formula, space group, theory, formation energy from the elements [eV per atom]
orthorhombic TaPt5, Cmmm, DFT (r2SCAN), -0.57
monoclinic Li4GeSiO6, C2, DFT (r2SCAN), -2.39